- Ni5Cu2Sn [I4/mmm]: HSE06 atomic volume 11.8 Å³ per atom
- FeHf2In [P4/mmm]: PET-OMat-S (machine-learned potential) c44 27.56 GPa, Poisson's ratio (Voigt–Reuss–Hill average) 0.355, aggregate compressional wave velocity V_P 3.625 km s⁻¹, transverse acoustic velocity v_T in polycrystalline form 1.720 km s⁻¹, θ_D from elastic constants 216.6 K
- Eu2CuAu3Ge4 [C222]: PET-OMat-S (machine-learned potential) ΔH_f -0.51 eV atom⁻¹
- Mo2S3 [P21/m]: r²SCAN unit-cell parameter a 6.141 Å, cell parameter along the b axis 3.205 Å, c 8.699 Å, density 5.729 g/cm^3, mean NN distance 2.383 Å, angle between the a and c axes of the conventional cell 102.8 degrees; vs expt.: density 5.806 g/cm³ (monoclinic, calculated from unit cell, X-ray)
- CaIn2Pb [P4/mmm]: LAK atomic volume 29.2 Å³ per atom
- O6Sr2TaZr [Fm-3m], uniaxial ε_[110] = -1.5%, ε_⊥ = 0: PET-OMat-S (machine-learned potential) E(ε) − E(0) 2.566 meV per atom, uniaxial stress (tension positive) -3.933 GPa
- Au2BiCu [Fm-3m]: PBEsol DOS near E_F (about ±0.2 eV) 0.496 states/eV per atom, average Fermi velocity 8.243 10⁵ m/s
- MnO6PdPt [P-31m]: rev-vdW-DF2 (remark: not the ground state) largest on-site spin moment 2.885 Bohr magnetons, relative energy vs. P312 ordering 11.20 meV per atom
- Ti2Pt3S4Se6 [P3m1], at 8 GPa: r2SCAN+D3(BJ) DOS near E_F (about ±0.4 eV) 0.327 states/eV per atom
- Fe2N3NaSr2 [C2/c], uniaxial strain ε = -4.5% along [100]: HSE06 net spin moment 0.00 μB per atom
- Al3InP4 [Amm2], +2% biaxial strain in (100), no Poisson relaxation: r2SCAN0 calculated direct band gap 2.992 eV
- MgZn3SeTe3 [P3m1]: PBEsol atomic volume 27.8 Å³ per atom
- MnTiF6 [P-1], -2% biaxial strain in the (010) plane: PBEsol+DMFT maximum PM-phase persistent d-shell moment 4.891 Bohr magnetons, highest instantaneous on-site magnetic moment of the d electrons 4.902 Bohr magnetons
- AuBiSn [I4mm]: r2SCAN+rVV10 ΔH_f 0.09 eV atom⁻¹
- In2SSe [P-6m2], ε_biax = +1% in the (0001) plane: r2SCAN+D4 conduction-band effective mass 0.14 m_e
- Au8Fe3 [C2/m], at the lattice parameters of Fe3Pd8: r²SCAN DOS near E_F (about ±0.4 eV) 0.519 states/eV per atom, spin polarization around the Fermi energy -52.81 %, Voigt–Reuss–Hill shear modulus 61.97 GPa, VRH-averaged elastic modulus E 173.8 GPa, largest on-site spin moment 3.256 Bohr magnetons, Poisson's ratio (Voigt–Reuss–Hill average) 0.402